First-principles data

Compound & System & Method & Remark & Shortest bond length Hf-O [Å] & Longest bond length Hf-O [Å] & Shortest bond length Hf-F [Å] & Longest bond length Hf-F [Å] & Bond length Hf-S (to the adsorbate) [Å] \\
\hline
am-HfO$_{2}$ with a surface F concentration of 6.7 at./nm² & surface Hf atom (bonded to 3 O and 3 F, and to S of the adsorbate; 2.7 Å below the adsorbate-free surface's top heavy atom) beside intact adsorbed H2S, areal coverage of 0.84 per square nanometer & r2SCAN+rVV10 & one small patch, and a learned potential made the glass; the surface is metastable, as it has a lower form & 1.96 & 2.03 & 2.21 & 2.27 & 2.80 \\